Computed values

Crystal & Symmetry & System & Method & Result \\
\hline
α-silver antimony disulfide & C2/c & hole transport & HSE06+SOC & 300 K Seebeck coefficient when doped to 1e+18 carriers per cubic centimeter 661 uV/K; 300 K Seebeck coefficient when doped to 1e+19 carriers per cubic centimeter 464 uV/K; 300 K Seebeck coefficient when doped to 1e+20 carriers per cubic centimeter 272 uV/K; 300 K Seebeck coefficient when doped to 1e+21 carriers per cubic centimeter 105 uV/K \\
CaSeO3 & P21/c & - & DFT-r2SCAN & rms displacement u$_{rms}$ of Ca along [100] at T = 298 K 0.098 Å; RMS atomic displacement (Ca, b axis, 298 K) 0.083 Å; Ca c-axis RMS displacement at 298 K 0.094 Å; rms displacement u$_{rms}$ of Se along [100] at T = 298 K 0.083 Å; RMS atomic displacement (Se, b axis, 298 K) 0.075 Å; Se c-axis RMS displacement at 298 K 0.080 Å \\
SrLaPt2As2 & P-3m1 & - & DFT-r2SCAN & plasma energy ħω_p 3.6 eV; rms Fermi velocity 0.76 ×10⁶ m/s; total density of states at E$_{F}$ (spin up + spin down) 0.20 per eV per atom; electron-phonon coupling strength 0.30; transport electron-phonon coupling constant 0.28; energy below which phonons contribute 50% of the transport coupling constant λ$_{tr}$ 10 meV \\
CdInAsS & R3m & - & r2SCAN+rVV10 & nearest-neighbour In–S distance 2.53 Å; nearest-neighbour Cd–S distance 2.59 Å; nearest-neighbour In–As distance 2.59 Å \\